{"formula": "VSi2C3", "sg": "Cmc21", "case": "on the lattice of MoSi2C3", "xc": "r2SCAN", "avg. NN distance rNN [Å]": 1.911, "V-site bond length averaged over the 4 nearest neighbours [Å]": 2.019}
{"formula": "rhombohedral CaSiCl6", "sg": "R-3", "xc": "HSE06", "calculated VBM–CBM gap [eV]": 4.91}